First-principles data

PET-OMat-S (machine-learned potential) gives NiCu4 in #139 a volume per atom of 11.5 Å³ per atom.
DFT-HSE06 gives Ti2TaSi5Ge in #1 a volume per atom of 14.3 Å³ per atom.
DFT-HSE06 gives SrCaMgAsSb in #36 a volume per atom of 29.6 Å³ per atom.
PET-OMat-S (machine-learned potential) predicts that AgHg2GaS4 in #121 has a volume per atom of 24.5 Å³ per atom.
DFT-r2SCAN gives Ta5Nb4Pt in #123 a volume per atom of 17.7 Å³ per atom.
DFT-HSE06 gives RbKCd2As2 in #164 a volume per atom of 31.6 Å³ per atom.
PET-OMat-S (machine-learned potential) gives Cs2InBiI6 in #225 a volume per atom of 52.2 Å³ per atom.
DFT-r2SCAN predicts that Cs3KNa2As2 in #12 has a volume per atom of 43.2 Å³ per atom.